Calculated properties

Formula & Space group & System & Functional & Result \\
\hline
NbPt$_2$Ru & P4/mmm & - & PBEsol & resistivity times mean free path, ρλ (mean over directions) 10.21 10⁻¹⁶ Ω m²; resistivity times mean free path, ρλ (in the basal plane) 12.71 10⁻¹⁶ Ω m²; resistivity times mean free path, ρλ (along c) 7.329 10⁻¹⁶ Ω m²; Poisson's ratio (Hill average) 0.273; longitudinal speed of sound in a polycrystal 5.570 km/s; transverse speed of sound in a polycrystal 3.112 km/s \\
BaTe$_2$Y & R-3m & - & PBEsol & resistivity times mean free path, ρλ (mean over directions) 21.88 10⁻¹⁶ Ω m²; resistivity times mean free path, ρλ (in the basal plane) 20.29 10⁻¹⁶ Ω m²; resistivity times mean free path, ρλ (along c) 25.94 10⁻¹⁶ Ω m²; Poisson's ratio (Hill average) 0.274; longitudinal speed of sound in a polycrystal 3.723 km/s; transverse speed of sound in a polycrystal 2.078 km/s \\
MoNi & P4/mmm & fixed MoIr cell & PBEsol & resistivity times mean free path, ρλ (mean over directions) 6.306 10⁻¹⁶ Ω m²; resistivity times mean free path, ρλ (in the basal plane) 5.484 10⁻¹⁶ Ω m²; resistivity times mean free path, ρλ (along c) 9.004 10⁻¹⁶ Ω m² \\
SbSc$_2$Se & P-6m2 & - & PBEsol & resistivity times mean free path, ρλ (mean over directions) 21.01 10⁻¹⁶ Ω m²; resistivity times mean free path, ρλ (in the basal plane) 19.43 10⁻¹⁶ Ω m²; resistivity times mean free path, ρλ (along c) 25.06 10⁻¹⁶ Ω m²; Poisson's ratio (Hill average) 0.253; longitudinal speed of sound in a polycrystal 5.074 km/s; transverse speed of sound in a polycrystal 2.916 km/s \\